Calculated properties

crystal & symmetry & theory & result \\
\hline
Al$_5$PtPdBa & Imm2 & r²SCAN & width of hyperbolic range 0.00 eV; mean interband ε2 from 800 to 2500 nm 32 \\
InBi$_2$Tl$_3$Te$_6$ & C2/m & r²SCAN+rVV10 & mean Bader basin volume (Tl) 31.6 Å³; mean Bader basin volume (Bi) 27.0 Å³; mean Bader basin volume (In) 20.3 Å³; mean Bader basin volume (Te) 39.5 Å³ \\
SnZn$_3$La$_4$ & R$\bar{3}$m & r²SCAN & states at Fermi level with spin-orbit coupling 1.08 per eV per atom \\
TaHgCsCl$_6$ & P312 & r²SCAN+rVV10 shifted to the HSE06 gap & computed onset above band gap 0.04 eV; onset of direct absorption at 10 per μm 2.24 eV; direct absorption at 589 nm 0.00 per μm; efficiency of an ideal solar cell 0.5 μm thick by direct absorption 11.2 % \\
VMg$_3$Br$_8$ & R$\bar{3}$m & r²SCAN+U+rVV10 & quadrupole coupling size (V) 0.068 MHz; highest NQR line (V) 0.015 MHz \\
Ir$_4$MgLa$_2$Ge$_3$ & P$\bar{4}$m2 & r²SCAN & elastic constant (C11) 190 GPa; elastic constant (C12) 139 GPa; elastic constant (C13) 117 GPa; elastic constant (C33) 198 GPa; elastic constant (C44) 54.3 GPa; elastic constant (C66) 48.1 GPa \\
In$_5$Th$_3$ & Cmcm & r²SCAN & interband ε2 (3 eV) 12; interband ε2 (5 eV) 11 \\
AuPd$_5$As$_2$ & Immm & r²SCAN & electrons per atom (filled shells, Pd 4d) 9.2; band centre from the Fermi level (filled shells, Pd 4d) -3.05 eV; electrons per atom (filled shells, Au 5d) 9.8; band centre from the Fermi level (filled shells, Au 5d) -3.79 eV; electrons per atom (filled shells, As 4s) 1.6; band centre from the Fermi level (filled shells, As 4s) -12.02 eV \\